Relaxed structures from a DFT study of one impact of a neutral 25 eV Kr atom on amorphous SiO2 with 4.1 Si-CH3 per nm²; incident along the normal, aimed at a point 0.1 Å from the highest Si atom, on a line that passes 1.28 Å from H 1.7 Å above the top and 1.40 Å from C 0.8 Å above the top

They can include metastable forms, forms that only their symmetry keeps from distorting, and reference structures, such as a clean host or a free molecule. Many lattices were held, and may come from another functional. Learned potentials proposed many of the starting structures, and made any amorphous part.

A slab after an impact (12 C, 48 H, 108 O and 58 Si atoms), relaxed in r2SCAN with the first 38 atoms held:
226
Lattice="11.8639 12.0409 0 -12.2324 12.0409 0 0 0 25.3" pbc="T T F"
H -5.553 8.504 2
H 6.495 8.504 2
H 1.397 2.37 2.221
H -0.609 11.547 2.236
H 1.212 14.411 2.221
H -6.341 16.294 2.189
H 5.707 16.294 2.189
H -0.793 23.588 2.236
O 0.269 11.59 2.618
O 0.085 23.631 2.618
O 0.771 2.226 2.933
O 0.587 14.267 2.933
O -4.071 15.686 3.092
O 7.977 15.686 3.092
H -1.415 4.226 3.212
H -1.599 16.267 3.212
Si -5.477 8.685 3.449
Si 6.571 8.685 3.449
Si -5.627 15.999 3.436
Si 6.421 15.999 3.436
O -4.856 10.182 3.744
O 7.192 10.182 3.744
Si -11.461 12.805 3.654
Si 0.587 12.805 3.654
H 2.94 4.14 3.884
H 2.756 16.181 3.884
Si -2.604 3.98 4.027
Si -2.789 16.021 4.027
O -4.499 7.546 4.092
O -6.972 8.57 4.086
O 5.076 8.57 4.086
O -6.291 14.709 4.147
O 5.757 14.709 4.147
O -4.683 19.587 4.092
O -9.996 12.446 4.21
O 2.052 12.446 4.21
O -5.744 17.223 4.481
O 6.304 17.223 4.481
O -3.103 12.055 4.644
O 8.869 12.168 4.641
O -0.387 0.842 4.768
O -2.995 5.375 4.839
O -8.129 10.83 4.83
O 3.941 10.812 4.82
O -0.548 12.886 4.796
O -2.533 14.671 4.895
O -3.2 17.395 4.864
O -2.346 2.68 4.954
Si -4.409 6.19 4.999
Si -4.103 10.822 5.047
Si 7.873 10.925 5.028
Si -4.603 18.235 5.034
Si -7.85 9.303 5.229
Si 2.978 4.338 5.331
Si 4.237 9.3 5.274
Si 3.184 12.147 5.331
Si -2.066 13.163 5.265
Si 9.979 13.201 5.27
Si 2.741 16.332 5.295
O 2.884 5.937 5.441
Si -8.907 12.137 5.374
O 2.512 17.916 5.361
O 2.608 20.54 5.44
O 2.851 8.501 5.618
O 4.256 13.321 5.618
O -3.205 9.653 5.747
O -7.816 13.301 5.66
Si -6.896 14.637 5.676
Si 5.14 14.67 5.666
O 8.747 9.77 5.766
O 1.542 15.473 5.982
O -7.849 15.904 5.974
O 4.153 15.915 5.983
O 6.75 11.479 6.104
O 1.814 3.587 6.188
O -5.212 11.3 6.165
Si 2.414 19.186 6.313
O -4.815 6.435 6.538
Si 2.708 7.133 6.492
O -7.018 9.226 6.622
O 5.13 9.278 6.644
O -4.967 18.5 6.601
O -9.648 11.826 6.784
O 2.528 11.876 6.774
O 6.275 14.802 6.838
O -2.024 13.087 6.882
O 10.107 13.14 6.88
O -5.79 14.772 6.873
O 0.962 19.059 7.039
O 1.3 6.887 7.275
Si -2.866 9.463 7.323
Si 9.065 9.604 7.342
O -0.576 15.267 7.447
O 3.617 19.102 7.419
O -0.344 3.262 7.544
Si 1.044 15.347 7.521
O 3.909 7.153 7.601
O -1.317 9.775 7.569
O -1.683 22.17 7.615
Si 1.271 3.323 7.695
Si 6.957 11.605 7.73
O -3.029 3.232 7.796
O -3.239 7.995 7.836
Si -4.987 11.43 7.784
O -3.264 15.197 7.832
O -3.36 20.129 7.816
Si -1.637 2.361 7.9
Si -7.33 8.31 7.927
Si -1.849 14.363 7.89
Si -4.533 7.048 8.001
Si 4.825 8.438 8.011
O 0.26 11.87 8.007
O -4.461 12.909 8.025
O 7.688 13.002 8.025
Si 7.369 14.579 8.021
Si 1.781 12.398 8.096
Si -4.719 14.484 8.069
Si -4.639 19.163 8.056
O -3.767 10.467 8.207
O 7.994 10.464 8.198
Si -10.224 12.315 8.22
O 1.732 14.032 8.22
O -10.316 13.963 8.275
O 1.523 16.729 8.268
O -11.71 11.742 8.429
Si 0.887 18.231 8.44
O -5.898 7.806 8.49
O 1.625 4.626 8.645
O 6.257 7.928 8.586
Si 1.129 6.194 8.749
Si -0.459 10.582 8.665
O 5.69 11.559 8.749
O -6.2 11.152 8.832
Si -0.887 22.662 8.925
O -8.195 9.152 8.987
O 3.975 9.362 9.033
O -4.141 5.969 9.119
O 0.665 9.479 9.07
O -0.59 18.047 9.083
O -4.177 18.181 9.247
O -1.344 1.832 9.395
O -0.378 6.278 9.365
O -9.341 11.578 9.378
O 2.49 11.684 9.365
O -1.496 13.862 9.386
O 6.903 14.93 9.543
O 1.659 19.227 9.484
O -0.171 21.32 9.468
O -5.142 14.716 9.633
O 1.932 7.179 9.798
O -1.37 11.191 9.869
O 10.342 11.298 10.028
Si -8.809 10.19 10.066
Si 3.245 10.415 10.053
H -1.616 4.427 10.178
H -3.043 3.485 10.312
Si 1.213 8.575 10.305
Si 0.81 20.354 10.329
Si 5.764 11.528 10.421
Si -1.835 12.665 10.445
Si -6.147 11.107 10.503
H -2.932 20.782 10.546
Si -3.521 5.88 10.637
H 6.798 9.379 10.575
O -3.448 12.754 10.647
Si 10.074 12.835 10.562
H -5.081 8.946 10.676
Si -0.701 17.934 10.736
C -2.535 4.323 10.762
Si -3.671 18.385 10.817
Si -0.784 6.75 10.912
O -2.379 7.047 10.894
H -3.864 10.21 10.869
H 8.03 10.612 10.872
O 8.497 13.121 10.862
Si -4.765 13.702 10.896
Si 7.143 14.051 10.931
O 1.907 21.418 10.909
O 2.273 9.548 11.032
O 4.337 11.055 11.023
O -5.973 12.626 11.049
O 5.907 13.019 11.009
O -2.252 17.564 11.048
C -4.887 9.926 11.124
C 6.989 10.347 11.05
O -7.61 10.619 11.052
H 0.014 15.621 11.138
O -0.027 8.169 11.249
H 1.409 16.724 11.169
O -0.135 19.416 11.29
H -5.517 16.858 11.417
C -3.223 20.1 11.35
C 0.357 16.614 11.456
H 6.086 17.602 11.579
H -2.259 4.073 11.788
H 0.084 4.578 11.804
C -4.894 6.15 11.842
H -5.181 7.208 11.83
H 0.284 0.936 11.863
H 8.194 8.518 11.905
H 0.141 12.988 11.866
C -5.058 17.75 11.854
H -5.826 18.537 11.879
C -0.944 12.945 12.027
H -2.368 20.025 12.03
C -0.785 1.063 12.076
H 6.82 10.238 12.131
C -0.133 5.576 12.197
H -4.971 9.829 12.214
H -3.718 15.343 12.4
H -0.932 2.073 12.476
H -1.254 13.877 12.512
C -4.521 14.602 12.476
C 7.017 14.964 12.523
H 0.799 5.991 12.598
H 6.058 15.488 12.584
H 0.306 16.658 12.552
H -1.14 12.118 12.72
H -5.425 15.107 12.828
H 7.814 15.662 12.767
H -4.603 5.903 12.869
H 10.809 12.386 12.859
H -4.767 17.539 12.889
H -0.827 5.464 13.039
H -4.23 13.86 13.231
H 7 14.181 13.292
